DFT results

According to GGA-PBE, VWO5 in Pmn21 has an E_form of -2.20 eV per atom.

At the DFT-LDA level, Mg2 S3 Se2 Zn3 in R3m, rhombohedral shows an E_form of -1.00 eV per atom.

According to MACE-MPA-0 (machine-learned potential), C1 N1 Ta1 W1 in R3m, rhombohedral has an E_form of -0.47 eV per atom.

At the PBE+D3(BJ) level, Pt1 S2 Se2 Sn1 in P3m1, trigonal shows an E_form of -0.43 eV per atom.

At the PET-MAD-S 1.6 (machine-learned potential) level, L12 PdCu3 in Pm-3m shows an E_form of -0.10 eV per atom.

At the optB88-vdW level, GaAl2B2N5 in R3m (remark: doubtful: it includes the strain energy of another functional's geometry) shows an E_form of -1.04 eV per atom.

According to GGA-PBE, Au1 Ba2 Ga1 O4 in P4/mmm, tetragonal has an E_form of -1.62 eV per atom.

According to GGA-PBEsol, Hf1 Ta3 in P-6m2, hexagonal has an E_form of 0.30 eV per atom.

At the GGA-PBEsol level, PbNdV2O5 in P4/mmm shows an E_form of -2.29 eV per atom.

According to PET-MAD-S 1.6 (machine-learned potential), Cl2 Cs2 F4 Zr1 in P4/mmm, tetragonal (remark: doubtful: it relaxed to a cell whose proportions differ from the given one's by over 8%) has an E_form of -2.82 eV per atom.

At the PET-OMat-S (machine-learned potential) level, Cr1 Hf1 N2 in P-6m2, hexagonal shows an E_form of -0.85 eV per atom.

At the DFT-LDA level, Al2 As1 Ga1 Sb2 in P3m1, trigonal shows an E_form of -0.25 eV per atom.

At the optB88-vdW level, B2 TaRu in Pm-3m, cubic shows an E_form of -0.30 eV per atom.

At the GGA-PBE level, Ba3SrZr2Hf2O12 in I4mm (remark: doubtful: it includes the strain energy of another functional's geometry) shows an E_form of -3.43 eV per atom.

According to GGA-PBE, Hf2 O8 Si1 Ti1 in Cmm2, orthorhombic has an E_form of -3.10 eV per atom.

At the PBE+U level, Eu1 K10 Sn12 in I-43m, cubic shows an E_form of -0.35 eV per atom.

At the GGA-PBE level, O2 Si1 in C2/m, monoclinic (remark: doubtful: it includes the strain energy of another functional's geometry) shows an E_form of -2.44 eV per atom. In the lab, O2 Si1 (α quartz, P3121) shows a formation enthalpy of -911 kJ/mol (298.15 K).

According to PET-OMat-S (machine-learned potential), Zr2SnC MAX phase in P6_3/mmc, hexagonal has an E_form of -0.84 eV per atom.

According to GGA-PBE, MoCo2B3 in Pmc21 has an E_form of 0.05 eV per atom.

According to GGA-PBEsol, YAsTeSe in R3m has an E_form of -0.64 eV per atom.

At the r²SCAN level, Cd1 Hg5 Se6 in P1, triclinic shows an E_form of -0.31 eV per atom.

According to TPSS, Al1 N2 Sc1 in Pna2_1, orthorhombic (remark: doubtful: it includes the strain energy of another functional's geometry) has an E_form of -1.56 eV per atom.

According to GGA-PBEsol, Al2 Ge1 O7 Si1 in Cm, monoclinic has an E_form of -2.63 eV per atom.

According to PET-OMAD-S (machine-learned potential), Pb1 Te4 Zr1 in Cmc2_1, orthorhombic (remark: doubtful: it includes the strain energy of another functional's geometry) has an E_form of -0.50 eV per atom.